vdW-DF2 gives hexafluoroacetylacetone (enol) adsorbed on bare Ni(111) (coverage 1.20 per nm², intact) (remark: the same calculation in r2SCAN+rVV10 missed its lab check) an adsorption energy (negative if bound) of -0.36 eV.